| formula | space group | method | heat of formation [eV atom⁻¹] |
|---|---|---|---|
| TlBiO2 | P4mm | HSE06+D3 | -0.9 |
| Gd₄C₂H₂Se | R-3m, no. 166 | hybrid DFT (HSE06) | -0.8 |